Crystal; Space group; Method; Theoretical smallest direct gap [eV]
BaSrHf2O6; I-42m; HSE06; 5.50
KNa2O4V; I-42m; HSE06; 5.55
CsLaO2; P-3m1; r2SCAN; 2.02
BaCl6LaNa; P3; HSE06; 6.12